Relaxed structures from a DFT study of these cases, among others:
- the reaction GaBr2* + F* + HBr(g) → GaBr3* + HF(g) at the added Ga atom (originally bonded to 6 F) on GaF3(01-12) with one added GaF3 unit
- the reaction GaBr3* → GaBr3(g) at the added Ga atom (originally bonded to 6 F) on GaF3(01-12) with one added GaF3 unit
- the reaction Ga* + 3 F* → GaF3(g) at the added Ga atom (originally bonded to 6 F) on GaF3(01-12) with one added GaF3 unit
- the reaction Ga* + 3 F* + 3 HBr(g) → GaBr3(g) + 3 HF(g) at the added Ga atom (originally bonded to 6 F) on GaF3(01-12) with one added GaF3 unit
- the etch reaction GaF3(s) + 3 HBr(g) → GaBr3(g) + 3 HF(g) of bulk GaF3 (R-3c)
- gaseous GaBr3
- the reaction GaBr2* + F* + SiBr4(g) → GaBr3* + SiFBr3(g) at the added Ga atom (originally bonded to 6 F) on GaF3(01-12) with one added GaF3 unit
- the reaction Ga* + 3 F* + 3 SiBr4(g) → GaBr3(g) + 3 SiFBr3(g) at the added Ga atom (originally bonded to 6 F) on GaF3(01-12) with one added GaF3 unit

They can include metastable forms and reference structures, such as a clean host or a free molecule. Learned potentials proposed many of the starting structures, and made any amorphous part.

A slab (Br3F144Ga49), relaxed in r2SCAN+rVV10 with the first 56 atoms held:
196
Lattice="14.2072 0 0 0.9766 14.1736 0 0 0 32.5" pbc="T T F"
F 6.819 0.623 6
F 13.922 0.623 6
F 3.511 4.167 6.001
F 10.614 4.166 6
F 7.306 7.71 6
F 14.411 7.71 6.001
F 3.999 11.253 6.001
F 11.103 11.253 6
F 2.131 0.551 7.268
F 9.235 0.551 7.268
F 4.355 1.89 7.332
F 11.459 1.89 7.331
F 5.927 4.095 7.269
F 13.031 4.095 7.268
F 1.047 5.433 7.332
F 8.151 5.433 7.331
F 2.62 7.638 7.269
F 9.723 7.638 7.268
F 4.843 8.977 7.332
F 11.947 8.977 7.331
F 6.415 11.182 7.269
F 13.519 11.181 7.269
F 1.536 12.52 7.332
F 8.639 12.52 7.331
Ga 0.254 0.226 7.605
Ga 7.357 0.226 7.605
Ga 4.05 3.77 7.606
Ga 11.153 3.77 7.605
Ga 0.742 7.313 7.606
Ga 7.846 7.313 7.605
Ga 4.538 10.857 7.606
Ga 11.642 10.857 7.605
Ga 3.792 0.278 8.02
Ga 10.896 0.278 8.02
Ga 0.484 3.821 8.02
Ga 7.588 3.821 8.02
Ga 4.28 7.365 8.02
Ga 11.384 7.365 8.02
Ga 0.973 10.908 8.02
Ga 8.076 10.908 8.02
F 7.137 2.047 8.249
F 14.241 2.047 8.249
F 2.252 3.317 8.225
F 9.355 3.317 8.225
F 3.829 5.591 8.25
F 10.933 5.591 8.249
F 6.048 6.86 8.226
F 13.151 6.86 8.225
F 7.626 9.134 8.249
F 14.729 9.134 8.25
F 2.74 10.403 8.226
F 9.844 10.403 8.225
F 4.318 12.678 8.249
F 11.421 12.678 8.249
F 6.536 13.947 8.225
F 13.639 13.947 8.225
F 4.57 3.445 9.466
F 11.672 3.441 9.461
F 1.245 7.003 9.488
F 8.367 6.991 9.464
F 5.074 10.531 9.459
F 12.143 10.56 9.499
F 1.75 14.075 9.464
F 8.851 14.082 9.467
F 3.411 0.879 9.709
F 10.522 0.867 9.713
F 7.208 4.424 9.708
F 14.319 4.402 9.715
F 3.922 7.971 9.709
F 11.014 7.97 9.706
F 7.721 11.515 9.713
F 14.79 11.521 9.697
F 2.961 11.518 10.807
F 5.76 0.89 10.855
F 12.871 0.886 10.867
F 1.013 2.226 10.896
F 8.109 2.247 10.875
F 2.46 4.411 10.866
F 9.558 4.433 10.856
F 4.831 5.779 10.874
F 11.908 5.78 10.857
F 6.265 7.984 10.868
F 13.373 7.965 10.922
F 1.517 9.314 10.893
F 8.605 9.337 10.873
F 10.067 11.535 10.927
F 5.3 12.875 10.87
F 12.403 12.867 10.922
Ga 0.463 0.456 11.219
Ga 7.564 0.471 11.22
Ga 4.265 4.011 11.218
Ga 11.365 4.009 11.211
Ga 8.065 7.559 11.215
Ga 4.755 11.096 11.207
Ga 0.975 7.532 11.277
Ga 11.869 11.092 11.294
Ga 1.215 11.097 11.43
Ga 4.02 0.472 11.475
Ga 11.121 0.473 11.485
Ga 0.715 3.999 11.489
Ga 7.816 4.022 11.475
Ga 4.525 7.556 11.477
Ga 11.614 7.555 11.465
Ga 8.314 11.111 11.487
F 2.214 0.04 11.826
F 9.308 0.06 11.834
F 3.733 2.298 11.843
F 10.819 2.305 11.826
F 6.01 3.595 11.832
F 13.108 3.58 11.828
F 0.418 5.808 11.846
F 7.52 5.851 11.835
F 2.744 7.087 11.804
F 9.799 7.138 11.822
F 4.224 9.389 11.837
F 11.309 9.374 11.838
F 6.5 10.686 11.821
F 13.64 10.654 11.83
F 0.919 12.925 11.83
F 8.001 12.94 11.842
F 0.093 1.051 13.016
F 7.172 1.116 12.985
F 3.893 4.644 12.991
F 10.99 4.642 12.979
F 7.725 8.201 12.996
F 4.387 11.745 12.977
F 0.721 8.062 13.056
F 11.583 11.665 13.092
F 4.546 0.13 13.239
F 11.663 0.167 13.235
F 1.245 3.639 13.25
F 8.34 3.678 13.235
F 5.067 7.224 13.238
F 12.032 7.171 13.227
F 8.835 10.769 13.242
F 1.858 10.874 13.159
F 2.439 1.004 14.426
F 9.539 1.077 14.423
F 11.955 2.444 14.445
F 8.638 5.991 14.438
F 12.354 9.467 14.422
F 6.749 11.674 14.439
F 13.927 11.821 14.388
F 4.831 2.438 14.486
F 13.371 4.55 14.46
F 6.254 4.568 14.478
F 1.637 5.937 14.475
F 2.995 8.176 14.461
F 5.345 9.538 14.478
F 9.106 13.099 14.489
Ga 0.639 0.742 14.725
Ga 7.747 0.718 14.676
Ga 4.451 4.242 14.684
Ga 11.566 4.233 14.664
Ga 8.236 7.779 14.696
F 10.06 8.098 14.715
Ga 4.953 11.325 14.664
F 2.021 13.09 14.831
Ga 1.229 7.724 14.873
Ga 12.134 11.308 14.858
F 0.712 9.557 15.017
Ga 1.439 11.293 14.972
Ga 4.248 0.675 15.086
Ga 11.329 0.707 15.081
Ga 0.977 4.243 15.095
Ga 8.069 4.229 15.086
F 13.676 7.16 15.141
Ga 11.898 7.736 15.088
Ga 4.762 7.77 15.091
Ga 8.556 11.322 15.094
F 3.272 10.866 15.342
F 6.102 0.267 15.383
F 13.201 0.293 15.415
F 7.59 2.389 15.448
F 2.826 3.768 15.402
F 9.918 3.779 15.353
F 4.29 5.923 15.44
F 6.607 7.302 15.38
F 8.053 9.465 15.423
F 10.377 10.883 15.372
F 4.779 12.985 15.438
F 11.83 13.079 15.385
F 0.519 2.399 15.491
F 11.379 5.893 15.45
F 12.839 10.934 16.569
F 3.84 1.209 16.692
F 10.99 1.321 16.678
F 0.611 4.818 16.701
F 7.756 4.83 16.691
F 4.495 8.338 16.718
F 8.158 11.866 16.701
F 1.105 11.241 16.802
Br 1.407 8.011 17.359
Br 11.903 8.261 17.41
Ga 14.069 9.894 17.575
Br 13.924 10.508 19.732

A slab (Br3F144Ga49), relaxed in r2SCAN+rVV10 with the first 56 atoms held:
196
Lattice="14.2072 0 0 0.9766 14.1736 0 0 0 32.5" pbc="T T F"
F 6.819 0.623 6
F 13.922 0.623 6
F 3.511 4.167 6.001
F 10.614 4.166 6
F 7.306 7.71 6
F 14.411 7.71 6.001
F 3.999 11.253 6.001
F 11.103 11.253 6
F 2.131 0.551 7.268
F 9.235 0.551 7.268
F 4.355 1.89 7.332
F 11.459 1.89 7.331
F 5.927 4.095 7.269
F 13.031 4.095 7.268
F 1.047 5.433 7.332
F 8.151 5.433 7.331
F 2.62 7.638 7.269
F 9.723 7.638 7.268
F 4.843 8.977 7.332
F 11.947 8.977 7.331
F 6.415 11.182 7.269
F 13.519 11.181 7.269
F 1.536 12.52 7.332
F 8.639 12.52 7.331
Ga 0.254 0.226 7.605
Ga 7.357 0.226 7.605
Ga 4.05 3.77 7.606
Ga 11.153 3.77 7.605
Ga 0.742 7.313 7.606
Ga 7.846 7.313 7.605
Ga 4.538 10.857 7.606
Ga 11.642 10.857 7.605
Ga 3.792 0.278 8.02
Ga 10.896 0.278 8.02
Ga 0.484 3.821 8.02
Ga 7.588 3.821 8.02
Ga 4.28 7.365 8.02
Ga 11.384 7.365 8.02
Ga 0.973 10.908 8.02
Ga 8.076 10.908 8.02
F 7.137 2.047 8.249
F 14.241 2.047 8.249
F 2.252 3.317 8.225
F 9.355 3.317 8.225
F 3.829 5.591 8.25
F 10.933 5.591 8.249
F 6.048 6.86 8.226
F 13.151 6.86 8.225
F 7.626 9.134 8.249
F 14.729 9.134 8.25
F 2.74 10.403 8.226
F 9.844 10.403 8.225
F 4.318 12.678 8.249
F 11.421 12.678 8.249
F 6.536 13.947 8.225
F 13.639 13.947 8.225
F 4.573 3.45 9.467
F 11.674 3.434 9.457
F 1.243 7.01 9.495
F 8.366 6.99 9.465
F 5.073 10.531 9.458
F 12.13 10.558 9.508
F 1.755 14.08 9.459
F 8.852 14.079 9.468
F 3.419 0.884 9.708
F 10.516 0.862 9.714
F 7.211 4.425 9.708
F 14.318 4.422 9.709
F 3.926 7.965 9.714
F 10.997 7.987 9.694
F 7.727 11.514 9.713
F 14.796 11.513 9.7
F 12.863 0.887 10.847
F 11.902 5.775 10.833
F 2.96 11.523 10.818
F 5.765 0.892 10.861
F 1.014 2.245 10.862
F 8.113 2.245 10.872
F 2.465 4.43 10.859
F 9.561 4.428 10.854
F 4.833 5.785 10.881
F 6.268 7.983 10.881
F 13.371 7.965 10.915
F 1.517 9.316 10.891
F 8.608 9.33 10.878
F 10.069 11.523 10.943
F 5.301 12.879 10.866
F 12.393 12.855 10.939
Ga 0.462 0.471 11.209
Ga 7.567 0.468 11.22
Ga 4.267 4.015 11.219
Ga 11.366 4 11.204
Ga 8.065 7.554 11.218
Ga 4.754 11.1 11.206
Ga 0.977 7.549 11.288
Ga 11.869 11.081 11.315
Ga 11.61 7.549 11.424
Ga 1.215 11.104 11.448
Ga 4.022 0.475 11.478
Ga 11.125 0.465 11.482
Ga 0.72 4.012 11.477
Ga 7.817 4.017 11.473
Ga 4.524 7.559 11.488
Ga 8.312 11.107 11.487
F 2.212 0.061 11.823
F 9.311 0.059 11.838
F 3.733 2.305 11.839
F 10.828 2.298 11.83
F 6.013 3.596 11.833
F 13.112 3.592 11.818
F 7.526 5.846 11.839
F 2.74 7.101 11.826
F 9.805 7.13 11.818
F 4.227 9.39 11.84
F 13.635 10.641 11.823
F 6.502 10.68 11.816
F 0.905 12.937 11.808
F 8.005 12.937 11.844
F 0.42 5.825 11.851
F 11.315 9.35 11.86
F 0.092 1.13 12.969
F 7.195 1.115 12.988
F 3.903 4.649 12.993
F 10.994 4.634 12.975
F 7.751 8.189 13.011
F 4.402 11.741 12.971
F 0.7 8.105 13.079
F 11.581 11.598 13.131
F 4.556 0.137 13.236
F 11.669 0.137 13.229
F 1.266 3.672 13.234
F 8.351 3.674 13.232
F 12.043 7.129 13.185
F 5.074 7.232 13.249
F 1.812 10.812 13.17
F 8.83 10.754 13.241
F 2.067 13.115 14.347
F 11.982 2.41 14.432
F 13.369 4.554 14.427
F 8.65 5.987 14.434
F 6.759 11.68 14.428
F 13.879 11.725 14.405
F 2.479 1.056 14.463
F 9.571 1.055 14.452
F 4.853 2.444 14.476
F 6.269 4.568 14.488
F 1.608 5.964 14.527
F 2.997 8.158 14.478
F 12.379 9.407 14.545
F 5.381 9.525 14.513
F 9.129 13.082 14.485
Ga 11.581 4.187 14.648
Ga 0.673 0.714 14.654
Ga 7.775 0.706 14.673
Ga 4.459 4.237 14.685
Ga 8.228 7.763 14.717
Ga 4.966 11.327 14.663
F 10.072 8.07 14.823
Ga 1.225 7.777 14.883
Ga 12.137 11.263 14.918
Ga 11.888 7.641 14.998
Ga 1.478 11.383 14.994
Ga 4.273 0.678 15.095
Ga 11.38 0.667 15.077
Ga 0.975 4.228 15.086
Ga 8.08 4.216 15.083
Ga 4.763 7.771 15.109
Ga 8.55 11.316 15.084
F 13.672 7.178 15.159
F 0.857 9.596 15.209
F 9.935 3.755 15.344
F 3.319 10.849 15.311
F 13.248 0.227 15.357
F 6.131 0.254 15.371
F 0.503 2.377 15.423
F 7.61 2.38 15.445
F 2.825 3.776 15.399
F 4.302 5.913 15.442
F 11.392 5.856 15.448
F 6.606 7.291 15.413
F 8.054 9.453 15.422
F 10.364 10.839 15.368
F 4.791 12.999 15.43
F 11.831 13.049 15.404
F 1.335 12.007 16.62
F 3.933 1.235 16.709
F 11.067 1.282 16.679
F 0.544 4.737 16.699
F 7.802 4.831 16.689
F 4.426 8.293 16.74
F 8.166 11.845 16.7
F 11.955 7.991 16.848
Br 12.803 10.957 17.381
Br 1.257 7.803 17.466
Ga 13.316 8.714 17.961
Br 12.78 8.257 20.09

A slab (Br3F144Ga49), relaxed in r2SCAN+rVV10 with the first 56 atoms held:
196
Lattice="14.2072 0 0 0.9766 14.1736 0 0 0 32.5" pbc="T T F"
F 6.819 0.623 6
F 13.922 0.623 6
F 3.511 4.167 6.001
F 10.614 4.166 6
F 7.306 7.71 6
F 14.411 7.71 6.001
F 3.999 11.253 6.001
F 11.103 11.253 6
F 2.131 0.551 7.268
F 9.235 0.551 7.268
F 4.355 1.89 7.332
F 11.459 1.89 7.331
F 5.927 4.095 7.269
F 13.031 4.095 7.268
F 1.047 5.433 7.332
F 8.151 5.433 7.331
F 2.62 7.638 7.269
F 9.723 7.638 7.268
F 4.843 8.977 7.332
F 11.947 8.977 7.331
F 6.415 11.182 7.269
F 13.519 11.181 7.269
F 1.536 12.52 7.332
F 8.639 12.52 7.331
Ga 0.254 0.226 7.605
Ga 7.357 0.226 7.605
Ga 4.05 3.77 7.606
Ga 11.153 3.77 7.605
Ga 0.742 7.313 7.606
Ga 7.846 7.313 7.605
Ga 4.538 10.857 7.606
Ga 11.642 10.857 7.605
Ga 3.792 0.278 8.02
Ga 10.896 0.278 8.02
Ga 0.484 3.821 8.02
Ga 7.588 3.821 8.02
Ga 4.28 7.365 8.02
Ga 11.384 7.365 8.02
Ga 0.973 10.908 8.02
Ga 8.076 10.908 8.02
F 7.137 2.047 8.249
F 14.241 2.047 8.249
F 2.252 3.317 8.225
F 9.355 3.317 8.225
F 3.829 5.591 8.25
F 10.933 5.591 8.249
F 6.048 6.86 8.226
F 13.151 6.86 8.225
F 7.626 9.134 8.249
F 14.729 9.134 8.25
F 2.74 10.403 8.226
F 9.844 10.403 8.225
F 4.318 12.678 8.249
F 11.421 12.678 8.249
F 6.536 13.947 8.225
F 13.639 13.947 8.225
F 4.582 3.445 9.459
F 11.647 3.476 9.503
F 1.242 7.01 9.498
F 8.364 7.003 9.474
F 5.061 10.535 9.464
F 12.154 10.535 9.463
F 1.749 14.065 9.459
F 8.849 14.079 9.466
F 3.412 0.879 9.709
F 10.518 0.856 9.715
F 7.23 4.435 9.708
F 14.316 4.436 9.697
F 3.939 7.967 9.715
F 11.013 7.959 9.707
F 7.697 11.514 9.707
F 14.787 11.506 9.704
F 1.028 2.218 10.832
F 2.476 4.422 10.829
F 2.941 11.512 10.828
F 5.758 0.89 10.859
F 12.86 0.865 10.864
F 8.113 2.247 10.866
F 9.583 4.44 10.932
F 4.845 5.783 10.876
F 6.278 8.001 10.901
F 13.375 7.964 10.942
F 1.501 9.314 10.899
F 8.602 9.341 10.883
F 10.042 11.543 10.872
F 5.286 12.876 10.878
F 12.391 12.855 10.902
F 11.924 5.778 10.964
Ga 0.46 0.459 11.208
Ga 7.564 0.476 11.216
Ga 4.273 4.014 11.21
Ga 8.072 7.56 11.237
Ga 4.737 11.096 11.213
Ga 11.843 11.091 11.219
Ga 11.384 3.987 11.307
Ga 0.984 7.533 11.295
Ga 0.733 3.992 11.436
Ga 4.016 0.475 11.478
Ga 11.118 0.454 11.492
Ga 7.823 4.026 11.472
Ga 4.537 7.556 11.491
Ga 11.611 7.567 11.461
Ga 1.195 11.094 11.457
Ga 8.295 11.117 11.476
F 9.302 0.04 11.833
F 2.207 0.053 11.831
F 3.731 2.306 11.835
F 10.818 2.259 11.85
F 13.158 3.527 11.795
F 6.012 3.594 11.82
F 7.515 5.858 11.838
F 2.755 7.083 11.809
F 9.809 7.135 11.832
F 4.218 9.385 11.845
F 11.273 9.401 11.793
F 6.487 10.691 11.825
F 13.591 10.66 11.815
F 0.9 12.928 11.821
F 7.992 12.943 11.835
F 0.442 5.798 11.854
F 0.083 1.103 12.982
F 7.186 1.116 12.985
F 3.892 4.648 12.986
F 7.812 8.21 13.04
F 11.465 11.624 13.037
F 4.355 11.74 12.978
F 11.132 4.489 13.104
F 0.748 8.091 13.077
F 4.54 0.142 13.243
F 11.631 0.05 13.249
F 1.323 3.58 13.168
F 8.313 3.671 13.223
F 5.113 7.225 13.244
F 1.766 10.819 13.194
F 8.818 10.791 13.239
F 11.992 7.463 13.264
F 11.986 2.329 14.429
F 13.44 4.519 14.418
F 1.639 5.889 14.427
F 8.64 6.022 14.418
F 3.035 8.133 14.419
F 13.784 11.625 14.373
F 6.702 11.71 14.421
F 2.448 1.035 14.454
F 9.555 1.001 14.476
F 4.826 2.452 14.484
F 6.258 4.584 14.462
F 5.342 9.552 14.497
F 2.011 13.078 14.461
F 9.092 13.095 14.476
Ga 0.649 0.7 14.671
Ga 7.745 0.725 14.681
Ga 4.46 4.251 14.677
Ga 4.905 11.337 14.674
Ga 12.016 11.312 14.749
Ga 8.269 7.789 14.762
Ga 11.636 4.102 14.921
Ga 1.279 7.72 14.886
Ga 1.005 4.189 14.959
F 13.697 7.084 15.025
Ga 1.404 11.319 15.036
Ga 11.366 0.646 15.094
Ga 4.251 0.681 15.098
Ga 8.071 4.238 15.066
Ga 4.782 7.776 15.098
F 10.075 8.143 15.142
F 12.37 9.485 15.064
Ga 8.48 11.354 15.079
F 11.221 5.926 15.157
Ga 11.916 7.637 15.167
F 0.872 9.525 15.217
F 9.846 3.672 15.272
F 13.24 0.233 15.4
F 6.1 0.255 15.378
F 0.524 2.394 15.44
F 7.558 2.39 15.439
F 2.814 3.78 15.405
F 4.303 5.918 15.446
F 6.623 7.327 15.425
F 8.008 9.508 15.399
F 3.264 10.88 15.371
F 10.334 10.919 15.394
F 4.75 13.009 15.442
F 11.897 12.98 15.503
F 0.996 11.862 16.642
F 3.882 1.247 16.703
F 11.009 1.209 16.706
F 0.641 4.788 16.672
F 7.767 4.864 16.665
F 4.441 8.329 16.718
F 8.127 11.894 16.698
F 12.314 7.363 17.005
Br 12.089 4.09 17.324
Br 1.419 7.51 17.316
Ga 13.636 6.031 17.664
Br 13.619 6.042 19.929

A slab (Br3F144Ga49), relaxed in r2SCAN+rVV10 with the first 56 atoms held:
196
Lattice="14.2072 0 0 0.9766 14.1736 0 0 0 32.5" pbc="T T F"
F 6.819 0.623 6
F 13.922 0.623 6
F 3.511 4.167 6.001
F 10.614 4.166 6
F 7.306 7.71 6
F 14.411 7.71 6.001
F 3.999 11.253 6.001
F 11.103 11.253 6
F 2.131 0.551 7.268
F 9.235 0.551 7.268
F 4.355 1.89 7.332
F 11.459 1.89 7.331
F 5.927 4.095 7.269
F 13.031 4.095 7.268
F 1.047 5.433 7.332
F 8.151 5.433 7.331
F 2.62 7.638 7.269
F 9.723 7.638 7.268
F 4.843 8.977 7.332
F 11.947 8.977 7.331
F 6.415 11.182 7.269
F 13.519 11.181 7.269
F 1.536 12.52 7.332
F 8.639 12.52 7.331
Ga 0.254 0.226 7.605
Ga 7.357 0.226 7.605
Ga 4.05 3.77 7.606
Ga 11.153 3.77 7.605
Ga 0.742 7.313 7.606
Ga 7.846 7.313 7.605
Ga 4.538 10.857 7.606
Ga 11.642 10.857 7.605
Ga 3.792 0.278 8.02
Ga 10.896 0.278 8.02
Ga 0.484 3.821 8.02
Ga 7.588 3.821 8.02
Ga 4.28 7.365 8.02
Ga 11.384 7.365 8.02
Ga 0.973 10.908 8.02
Ga 8.076 10.908 8.02
F 7.137 2.047 8.249
F 14.241 2.047 8.249
F 2.252 3.317 8.225
F 9.355 3.317 8.225
F 3.829 5.591 8.25
F 10.933 5.591 8.249
F 6.048 6.86 8.226
F 13.151 6.86 8.225
F 7.626 9.134 8.249
F 14.729 9.134 8.25
F 2.74 10.403 8.226
F 9.844 10.403 8.225
F 4.318 12.678 8.249
F 11.421 12.678 8.249
F 6.536 13.947 8.225
F 13.639 13.947 8.225
F 11.674 3.431 9.457
F 4.567 3.453 9.471
F 1.242 7.008 9.492
F 8.359 6.988 9.463
F 5.081 10.528 9.452
F 12.14 10.56 9.504
F 1.757 14.082 9.461
F 8.853 14.079 9.469
F 3.416 0.887 9.708
F 10.523 0.856 9.718
F 7.206 4.419 9.709
F 14.322 4.408 9.715
F 3.92 7.966 9.712
F 10.997 7.977 9.697
F 7.732 11.512 9.716
F 14.789 11.527 9.694
F 11.896 5.77 10.836
F 2.967 11.529 10.793
F 5.769 0.892 10.862
F 12.87 0.887 10.862
F 1.02 2.242 10.89
F 8.111 2.24 10.878
F 2.461 4.425 10.874
F 9.555 4.421 10.851
F 4.826 5.786 10.894
F 6.254 7.98 10.878
F 13.363 7.966 10.909
F 1.515 9.322 10.889
F 8.603 9.329 10.876
F 10.075 11.529 10.942
F 5.309 12.884 10.85
F 12.406 12.857 10.933
Ga 0.467 0.47 11.211
Ga 7.571 0.463 11.223
Ga 4.264 4.015 11.226
Ga 11.363 3.997 11.203
Ga 8.054 7.553 11.214
Ga 4.762 11.105 11.192
Ga 0.965 7.547 11.28
Ga 11.876 11.081 11.308
Ga 11.603 7.546 11.44
Ga 1.222 11.111 11.425
Ga 4.026 0.476 11.473
Ga 11.128 0.461 11.491
Ga 0.715 4.013 11.494
Ga 7.814 4.015 11.476
Ga 4.512 7.565 11.491
Ga 8.322 11.103 11.492
F 2.217 0.051 11.825
F 9.315 0.053 11.842
F 3.733 2.302 11.845
F 10.828 2.291 11.83
F 6.008 3.593 11.836
F 13.109 3.584 11.825
F 0.409 5.822 11.849
F 7.516 5.843 11.836
F 2.73 7.104 11.819
F 9.789 7.13 11.812
F 4.222 9.403 11.834
F 11.308 9.36 11.838
F 6.507 10.683 11.816
F 13.648 10.651 11.83
F 0.918 12.941 11.819
F 8.009 12.931 11.848
F 0.092 1.101 12.992
F 7.196 1.102 12.994
F 3.895 4.643 13.006
F 10.982 4.612 12.97
F 7.7 8.19 12.996
F 4.425 11.766 12.951
F 0.704 8.08 13.062
F 1.863 10.894 13.143
F 11.606 11.631 13.119
F 4.562 0.141 13.235
F 11.668 0.13 13.245
F 8.336 3.67 13.235
F 12.024 7.123 13.187
F 8.858 10.744 13.244
F 1.247 3.69 13.263
F 5.005 7.246 13.27
F 2.472 1.065 14.414
F 11.965 2.396 14.448
F 8.618 5.978 14.449
F 12.355 9.409 14.4
F 6.796 11.67 14.425
F 13.935 11.83 14.409
F 9.566 1.029 14.474
F 4.837 2.449 14.519
F 13.355 4.53 14.463
F 6.253 4.567 14.492
F 5.383 9.52 14.483
F 9.134 13.072 14.491
Ga 11.558 4.177 14.65
F 1.611 5.993 14.576
F 2.933 8.185 14.603
Ga 5.008 11.322 14.627
F 2.085 13.132 14.628
Ga 7.766 0.691 14.683
Ga 0.671 0.773 14.685
Ga 4.446 4.253 14.704
Ga 8.205 7.764 14.694
F 10.035 8.086 14.651
Ga 1.149 7.784 14.905
Ga 12.177 11.245 14.883
Ga 11.849 7.678 15.024
F 0.729 9.629 14.994
Ga 1.485 11.356 14.969
Ga 11.369 0.645 15.099
Ga 4.263 0.674 15.087
Ga 8.065 4.208 15.091
Ga 0.963 4.269 15.124
F 13.632 7.133 15.109
Ga 4.736 7.784 15.139
Ga 8.595 11.296 15.096
F 3.332 10.846 15.236
F 9.911 3.728 15.344
F 6.115 0.249 15.38
F 13.259 0.262 15.399
F 7.594 2.367 15.445
F 2.814 3.793 15.418
F 11.327 5.849 15.398
F 6.587 7.297 15.401
F 8.066 9.446 15.434
F 10.411 10.841 15.391
F 4.804 12.979 15.412
F 11.887 13.012 15.444
F 0.522 2.409 15.484
F 4.296 5.928 15.469
F 12.884 10.708 16.573
F 3.84 1.179 16.699
F 11.063 1.267 16.7
F 0.552 4.8 16.732
F 7.774 4.803 16.703
F 8.193 11.844 16.702
F 0.942 8.163 16.836
F 4.478 8.373 16.758
Br 11.846 8.076 17.38
Br 1.377 11.499 17.354
Ga 13.996 9.487 17.586
Br 14.028 9.448 19.845
